When Sc in place of one Al atom 2.2 Å below the Al/Rh-terminated RhAl(110) surface is calculated with rev-vdW-DF2, the Sc z-coordinate relative to the top atoms of the clean slab (positive towards vacuum) is -2.11 Å, the Sc off-centering distance is 0.07 Å, the nearest-neighbor Sc–Rh distance is 2.56 Å, the nearest-neighbor Sc–Al distance is 2.99 Å, the Sc Bader charge is 1.42 e and the maximum displacement of the host atoms is 0.13 Å.
We ran PBEsol on rescaled r2SCAN geometries on the C_i–P_Ru defect pair in Ru [P63/mmc, No. 194] (96-site supercell, pair separation 3.48 Å, 3 common host neighbors, C coordinated by 6 Ru) (remark: not checked against measurements; the interaction reaches far, so further shells and periodic images may matter) and found that its Eb (positive if bound) is 0.074 eV.
When an O atom (bonded to 3 Ga at 1.89 to 2.03 Å) in indium gallium oxide (amorphous, 1 In per 5 Ga) (quenched structure 4, no defects) is calculated with LAK on r2SCAN geometries (remark: such values missed their lab check; a learned potential made the glass), the NQCC C_Q for ¹⁷O is 5.51 MHz.
We ran PBEsol on HSE06 geometries on Mg on Al's site next to Zn on Al's site in alpha-Al2O3 [R-3c] (charge 0, spin 1, about C1 symmetry) and found that its total net spin on aluminum atoms is 0.00 electrons, its total net spin on magnesium atoms is 0.00 electrons, its total net spin on oxygen atoms is 1.83 electrons and its total net spin on zinc atoms is 0.18 electrons.